| Compound | Symmetry | System | Theory | Remark | Result |
|---|---|---|---|---|---|
| V₂NbS₆ | C2/m, no. 12 | - | r²SCAN+rVV10 | - | nearest neighbours (V–S) 2.30 Å; nearest neighbours (Nb–S) 2.45 Å |
| Zn₃Ni₂Ca₄ | C2/m, no. 12 | (001) face, Ca-terminated, with Zn beneath | DFT (r2SCAN) | - | outer atoms move out from slab middle (Ca) 0.01 Å |
| SnCa₂O₄ | Pbam, no. 55 | Ca diffusion via vacancies, ion charge: 2, path: the easiest | r²SCAN on a learned potential's paths | - | migration barrier 0.64 eV |
| Ni5O4(AsO4)2 | C2/m | (110) surface, ending in half a plane of Ni over O | DFT (r2SCAN) | - | moment within spheres of topmost atoms (Ni) 0.48 μB |
| ZnGaInO₄ | P2/m, no. 10 | complex formed by a Zn-on-Ga antisite and a N-on-O substitution, ordered alloy structure | DFT (r2SCAN) | - | binding energy (positive if they attract) (N_O(0) + Zn_Ga(-1) → N_O–Zn_Ga(-1)) -0.13 eV; binding energy (positive if they attract) (N_O(-1) + Zn_Ga(-1) → N_O–Zn_Ga(-2)) -0.62 eV |
| HgNd₂O₄ | C2/m, no. 12 | (001) face, O-terminated, with Hg beneath, from the bulk band edges | DFT (r2SCAN) | 4f levels left out | ionization energy 6.3 eV |
| monoclinic ZrO₂ | - | complex formed by a Ti-on-Zr substitution and a Si-on-Zr substitution | PBE0 | some electrons of Si_Zr–Ti_Zr(-2) may be the host's own; some electrons of Si_Zr–Ti_Zr(-3) may be the host's own | transition level above valence band (-2/-3) 5.46 eV |
| delta-SrSiO₃ | - | Al-on-Si substitution, site multiplicity 2, Wyckoff letter i, coordinates 0.04, 0.02, 0.7 | hybrid DFT (HSE06) | - | transition level above valence band (+1/0) 0.45 eV; transition level below conduction band (+1/0) 5.74 eV; transition level above valence band (0/-1) 1.14 eV; transition level below conduction band (0/-1) 5.05 eV |
| Al₃Ru₂ | I4/mmm, no. 139 | (101) face, Ru-terminated, with Al beneath | DFT (r2SCAN) | - | work function 3.9 eV |
| Cu₂ScLaSi₂ | P3̄m1, no. 164 | (0001) face, terminated by half a plane of La, with Si beneath | DFT (r2SCAN) | - | outer atoms move out from slab middle (La) -0.29 Å |
| Ta₂Ni₀.₂₅Si₀.₇₅ | I4/mcm, no. 140 | random-alloy phase | DFT (r2SCAN) | - | mixing energy -37.6 meV/atom; interaction parameter -0.601 eV per shared site; density 13.85 g/cm³; volume above Vegard's law 0.1 % |
| MnNiF₆ | R3̄, no. 148 | (0001) face, terminated by half a plane of Ni, with 3 F beneath, from the bulk band edges | r²SCAN+U | - | electron affinity 7.7 eV |
| In₂AuPd | P3̄m1, no. 164 | (101̄1) face, Pd-terminated, with In beneath | DFT (r2SCAN) | - | work function 4.2 eV |
| TiCu₂Se₃ | C2/m, no. 12 | F-on-Se substitution, site multiplicity 4, Wyckoff letter i, coordinates 0.09, 0, 0.84 | hybrid DFT (HSE06) | further charges may be stable | transition level above valence band (+1/0) 0.74 eV; transition level below conduction band (+1/0) 0.10 eV |
| orthorhombic Y2TiO5 | Pnma | interstitial Y, in the growth that favours it most | r²SCAN with HSE06 band edges | further charges may be stable | formation energy with Fermi level in mid gap -0.35 eV |
| C₂₂H₂₂CoN₄O₆ | P1̄, no. 2 | - | r²SCAN+rVV10 | - | exfoliation energy 15.7 meV/Å²; exfoliation energy 33 meV/atom; layer ionisation energy 4.57 eV; layer electron affinity 3.27 eV; layer net moment 3 μB per formula unit |